ScCr2Ge2 in I4/mmm; HSE06; theoretical VBM–CBM gap 0.00 eV
C₇H₅P in Pc, #7; r2SCAN+D3(BJ); electron effective mass m* 2.16 m_e